Calculated properties

crystal & space group & functional & enthalpy of formation [eV per atom] \\
\hline
trigonal AmLi$_{3}$As$_{2}$ & P$\bar{3}$m1 & DFT (r2SCAN) & -1.0 \\